Computed values

| Formula | Space group | System | Method | Remark | Result |
|---|---|---|---|---|---|
| W5Mo2C7 | No. 8 | H_i× center, 42-atom supercell | r²SCAN+D3(BJ) | - | density of electronic states g(E) within roughly 0.4 eV on either side of the Fermi level 0.136 states/eV per atom |
| AsP (11-20) surface | No. 160 | 9.1-Å-thick slab | PBE+D3(BJ) | - | EA 4.69 eV |
| Co6Pd | No. 12 | - | DFT-PBEsol | - | formation energy per atom 0.06 eV atom⁻¹ |
| Pb5S2Se3 | C2/m | - | DFT-PBE | - | lattice parameter a 14.38 angstrom; cell length b 4.339 angstrom; c-axis lattice parameter 10.63 angstrom |
| WMo | C2/m | neutral W vacancy (next to 2 Mo and 6 W), 24-atom cell, Mo-rich | DFT-r2SCAN | - | ΔEf 3.52 eV |
| CdHgZn2S4 | P3m1 | (11-20) surface, 9.8 Å film | HSE06@PBE | - | computed smallest direct gap 2.556 eV |
| corundum-type titanium sesquioxide | - | Ti_i× center, 40-atom supercell | DFT-r2SCAN | doubtful | density of electronic states g(E) within roughly 0.4 eV on either side of the Fermi level 0.498 states/eV per atom |
| Cu3Sn | P63/mmc | (0001) surface, 6.5 Å film | DFT-PBE | - | average nearest-neighbor distance 2.655 angstrom; film thickness (nucleus to nucleus) 4.880 angstrom; shortest interatomic distance 2.607 angstrom |
| NiPdSi2 (1 0 0) surface | No. 31 | 8.5-Å-thick slab | AM05 | - | WF 4.58 eV |
| Ga2SeS | No. 160 | - | PBE+D3(BJ) | - | mean atomic volume 23.1 Å3/atom |
| ZrTi3Si4 | No. 36 | As_Si center (site 3 of 3), 1-in-16 replacement | DFT-r2SCAN | - | ΔE_sub 0.29 eV |
| fct iron platinum (1 0 1) surface | - | 17.5-Å-thick slab | DFT-PBEsol | - | net spin moment 1.63 μB per atom |
| Al2Cu | No. 164 | Va_Cu× center, in the aluminum-rich limit, using a cell of 27 atoms | DFT (LDA) | doubtful: it includes the strain energy of another functional's geometry | ΔEf 0.68 eV |
| Ta2NbCN2 (0 1 0) surface | No. 38 | 13.8-Å-thick slab | DFT-PBE | - | WF 4.46 eV |
| LiGeTaO5 | No. 15 | Va_Ta× center, 32-atom supercell | PBE0@PBE | - | computed widest band gap in the vicinity of the Fermi level 2.708 eV; computed ε(lowest unoccupied) − ε(highest occupied) 1.226 eV; net spin magnetic moment per cell 5 Bohr magnetons; maximum spin magnetic moment on a single atom 0.538 Bohr magnetons |
| SnSb2Te4 | No. 166 | O_i× center, 28-atom supercell | r²SCAN+rVV10 | - | displacement d_max of the most displaced host atom 0.558 angstrom |
| AlGa2N3 | P-3m1 | (10-10) surface, 7.7 Å film | DFT-PBEsol | - | WF 5.42 eV |
| aluminum monosulfide (AlS) | - | Ge_Al center in a sheet, 1-in-18 replacement | DFT-r2SCAN | doubtful | net spin magnetic moment per cell 0.500 Bohr magnetons; maximum spin magnetic moment on a single atom 0.017 Bohr magnetons |
| Ta2WCN2 (0 1 0) surface | No. 38 | 8.8-Å-thick slab | DFT-PBEsol | - | density of electronic states g(E) within roughly 0.2 eV on either side of the Fermi level 0.474 states/eV per atom |
| SnSi3 (10-10) surface | No. 164 | H-terminated 7.0 Å slab | MACE-MPA-0 (machine-learned potential) | - | γ (relative to bulk and molecular H2) 0.065 J/m2 |
| HfTiSi2 (0 1 0) surface | No. 31 | 13.3-Å-thick slab | DFT-PBE | - | WF 2.84 eV |
| Mg2CdZn3O6 | No. 8 | - | DFT-PBE | - | lattice parameter a 17.28 angstrom; cell length b 3.314 angstrom; c-axis lattice parameter 5.771 angstrom |
| SnO | - | sheet | HSE06+D3(BJ) | - | EA 2.10 eV |
| TiIrSi2 (0 0 1) surface | No. 11 | 12.0-Å-thick slab | PET-OMat-S (machine-learned potential) | - | surface energy 1.83 J/m2 |